First-principles data

Rh₆MoW in P-6m2, #187 was studied in DFT-r2SCAN, where its unscreened Drude ħω_p equals 4.68 eV, its minimum unscreened plasma energy over polarizations equals 4.59 eV, its position of the lowest plasmon resonance equals 10.10 eV, its αs (opaque sample) equals 34 %, its VLT (10 nm film) equals 6 % and its width of the energy range where the principal components of Re ε differ in sign equals 0.00 eV.